With DFT-HSE06, we obtain for hexagonal InAuZr (P6_3mc, No. 186) a calculated band gap of 0.00 eV.